When a neutral sodium vacancy in tetragonal KNaSmNbO₅ (space group P4/nmm) (36 atoms/cell) is calculated with GGA-PBEsol, the calculated gap between filled and empty levels is 0.000 eV.